First-principles data

Q: What does r2SCAN+rVV10 give for Bi(0001) on SrSnO3(001) (orthorhombic perovskite structure) (remark: this method failed a lab check: a work of adhesion's change between two substrates)?
A: The work of separation (WoS) is 0.52 J/m², the min(W_sep, 2γ_metal) is 0.52 J/m² and the equilibrium wetting angle θ_eq is 49 deg.

Task: estimate the r2SCAN+rVV10 result for a film of Ta2Si(112) on Ca2Ge(100) (remark: this method failed a lab check: work of separation).
Answer: work of interfacial separation 2.31 J/m²

Q: What does r2SCAN+rVV10 give for the AgMg(110)–NiSi(210) interface?
A: The work of separation (WoS) is 2.46 J/m², the min(W_sep, 2γ_metal) is 2.18 J/m², the equilibrium wetting angle θ_eq is 0 deg and the interfacial distance is 1.74 Å.

Task: estimate the r2SCAN+rVV10 result for P21/m V2O5(001) on P63/mmc K3Bi(0001).
Answer: work of interfacial separation 2.00 J/m², shortest nearest-neighbor distance across the interface 2.55 Å and interface dipole (ID) 4.84 eV

Q: What does r2SCAN+rVV10 give for a film of LiTl(111) on Li3P(0001) (remark: this method failed a lab check: work of separation)?
A: The work of interfacial separation is 0.74 J/m².

Task: estimate the r2SCAN+rVV10 result for a film of LiPb(01-12) on ScNiSb(110) (remark: this method failed a lab check: work of separation).
Answer: work of interfacial separation 1.53 J/m²

Q: What does r2SCAN+rVV10 give for a film of ScAl3(111) on Ta2C(01-11)?
A: The work of interfacial separation is 3.16 J/m², the shortest nearest-neighbor distance across the interface is 2.13 Å and the contact potential difference is -0.22 eV.

Task: estimate the r2SCAN+rVV10 result for a film of CuMnAs(001) on CuAlTe2(001) (remark: this method failed a lab check: work of separation).
Answer: work of interfacial separation 1.94 J/m²

Q: What does r2SCAN+rVV10 give for a film of YSi(010) on TiGe2(010)?
A: The work of interfacial separation is 2.16 J/m², the shortest nearest-neighbor distance across the interface is 2.47 Å and the contact potential difference is -2.19 eV.

Q: What does r2SCAN+rVV10 give for a film of hexagonal YSi2(10-10) on TiGe2(111)?
A: The work of interfacial separation is 1.79 J/m², the shortest nearest-neighbor distance across the interface is 2.39 Å and the contact potential difference is 0.14 eV.

Q: What does r2SCAN+rVV10 give for Im-3m Nb(110) on Pm-3m TlCl(110) (remark: this method failed a lab check: work of separation)?
A: The work of interfacial separation is 1.59 J/m².

Task: estimate the r2SCAN+rVV10 result for C2/c CaAl4O7(100) on C2/c Ba2ZnO3(001).
Answer: work of interfacial separation 1.51 J/m², shortest nearest-neighbor distance across the interface 1.72 Å and interface dipole (ID) 0.70 eV

Task: estimate the r2SCAN+rVV10 result for Pm-3m BaZrO3(100) on Fm-3m SnTe(100).
Answer: work of interfacial separation 0.69 J/m², shortest nearest-neighbor distance across the interface 2.16 Å and interface dipole (ID) -0.73 eV

Task: estimate the r2SCAN+rVV10 result for a film of Zr2InN(0001) on GdScO3(110) (remark: this method failed a lab check: work of separation).
Answer: work of interfacial separation 2.51 J/m²

Task: estimate the r2SCAN+rVV10 result for a film of NdCd(100) on Y3Al5O12(100) (remark: this method failed a lab check: work of separation).
Answer: work of interfacial separation 1.78 J/m²

Q: What does r2SCAN+rVV10 give for a film of GeS(001) on Bi4Ge3O12(100)?
A: The work of interfacial separation is 0.76 J/m², the shortest nearest-neighbor distance across the interface is 1.84 Å and the interface dipole (ID) is -0.40 eV.

Q: What does r2SCAN+rVV10 give for a film of TaB(001) on MoSe2(0001) (remark: this method failed a lab check: work of separation)?
A: The work of interfacial separation is 1.08 J/m².

Task: estimate the r2SCAN+rVV10 result for the TiN(001)–NiSi(210) interface.
Answer: work of separation (WoS) 1.70 J/m², min(W_sep, 2γ_metal) 1.70 J/m², equilibrium wetting angle θ_eq 93 deg and interfacial distance 1.89 Å

Q: What does r2SCAN+rVV10 give for BL CrPS3 (remark: this method failed a lab check: work of separation)?
A: The interlayer separation energy is 0.265 J/m².

Task: estimate the r2SCAN+rVV10 result for a film of AuSn4(001) on LaBO3(011) (remark: this method failed a lab check: work of separation).
Answer: work of interfacial separation 0.40 J/m²

Q: What does r2SCAN+rVV10 give for Pm-3m ZrRh3(100) on Pnma Sb2Se3(100) (remark: this method failed a lab check: work of separation)?
A: The work of interfacial separation is 2.84 J/m².

Q: What does r2SCAN+rVV10 give for R-3 CaSnF6(01-12) on C2/m As2Te3(100)?
A: The work of interfacial separation is 0.20 J/m², the shortest nearest-neighbor distance across the interface is 2.94 Å and the interface dipole (ID) is 0.04 eV.

Task: estimate the r2SCAN+rVV10 result for a film of MgGeAs2(110) on Ge(110).
Answer: work of separation (WoS) 1.92 J/m², distance between the closest film and substrate atoms 2.42 Å and interfacial dipole step Δ_dip -0.37 eV

Q: What does r2SCAN+rVV10 give for a film of NdAlO3(0001) on BaSiO3(001)?
A: The work of interfacial separation is 1.08 J/m², the shortest nearest-neighbor distance across the interface is 2.39 Å and the interface dipole (ID) is 0.78 eV.

Task: estimate the r2SCAN+rVV10 result for the TiAl(101)–Ti-terminated CaTiO3(010) interface (remark: this method failed a lab check: a work of adhesion's change between two substrates).
Answer: work of separation (WoS) 1.98 J/m², min(W_sep, 2γ_metal) 1.98 J/m² and equilibrium wetting angle θ_eq 92 deg

Task: estimate the r2SCAN+rVV10 result for a film of Cr2AlC(0001) on Ca4Bi2O(001) (remark: this method failed a lab check: work of separation).
Answer: work of interfacial separation 1.68 J/m²

Task: estimate the r2SCAN+rVV10 result for a film of hexagonal YSi2(10-11) on HfMo2(100).
Answer: work of interfacial separation 4.00 J/m², shortest nearest-neighbor distance across the interface 2.43 Å and contact potential difference 0.35 eV

Task: estimate the r2SCAN+rVV10 result for a film of Nb2AlC(0001) on B6As(01-12) (remark: this method failed a lab check: work of separation).
Answer: work of interfacial separation 4.63 J/m²

Q: What does r2SCAN+rVV10 give for a film of CoPt(101) on KO(110) (remark: this method failed a lab check: work of separation)?
A: The work of interfacial separation is 0.96 J/m².

Task: estimate the r2SCAN+rVV10 result for a film of Sr2B2O5(101) on tetragonal GeO2(100).
Answer: work of interfacial separation 0.36 J/m², shortest nearest-neighbor distance across the interface 2.73 Å and interface dipole (ID) -2.12 eV

Q: What does r2SCAN+rVV10 give for a film of NdPt2(110) on RuO2(100)?
A: The work of interfacial separation is 3.09 J/m², the shortest nearest-neighbor distance across the interface is 2.09 Å and the contact potential difference is -2.81 eV.

Q: What does r2SCAN+rVV10 give for a film of ThSe2(100) on InGaSb2(001) [zincblende (100)]?
A: The work of interfacial separation is 0.50 J/m², the shortest nearest-neighbor distance across the interface is 2.77 Å and the interface dipole (ID) is 0.70 eV.